Crystal & System & Method & Remark & Result \\
\hline
low-cristobalite SiO2(101) with surface Si–CH3 species at an areal density of 4.9 nm⁻² & C atom (in C5H8O2; bonded to O and 2 C, and to C of the surface) of reacted acetylacetone (enol) (turned into C6H11O2 (with CH3 from the slab, on Si)), coverage 0.61 × 10¹⁴ cm⁻² & HSE06 ΔSCF on r2SCAN+rVV10 geometries & its lab check passed, but had no case like this; other products may be lower & C 1s core-level binding energy (CLBE, from the surface's pre-adsorption vacuum level, aligned to one measured peak) 291.76 eV \\
gaseous NbOCl⁻ & anion of: chlorooxoniobium & ωB97M-V//ωB97X-D3(BJ) & - & spin multiplicity of the lowest electronic state 4 \\
gas-phase electron-impact dissociative ionization BFCl2 + e⁻ → F⁺ + BCl2 + 2e⁻ & - & PBE0-D3(BJ)//ωB97X-D3(BJ) & not checked against measurements & 0 K thermochemical threshold energy 24.34 eV \\
Ti + Rb system (two neutral atoms in free space) & lowest state found, referenced to the free atoms & scalar-relativistic CCSD(T) & not checked against measurements; less sure, as one determinant describes the pair poorly & interaction energy at a separation of 2.2 Å 1.785 eV; interaction energy at a separation of 2.4 Å 0.993 eV; interaction energy at a separation of 2.6 Å 0.535 eV; interaction energy at a separation of 2.8 Å 0.250 eV \\